Calculated properties

crystal & system & method & remark & shortest In–O bond length [angstrom] & longest In-O bond distance [angstrom] & distance from surface In to the bonded Cl atom of the adsorbate [angstrom] \\
\hline
hydroxylated bixbyite In2O3(111) substrate with 3.4 × 10¹⁴ bridging OH groups/cm² & surface In atom (bonded to 5 O, and to Cl of the adsorbate; 1.3 Å below the adsorbate-free surface's top heavy atom) beside reacted HfCl4 (split into Cl3Hf (on In and O) and Cl (on In)), surface coverage 0.56 nm⁻² & r2SCAN+rVV10 & other products may be lower & 2.07 & 2.28 & 2.80 \\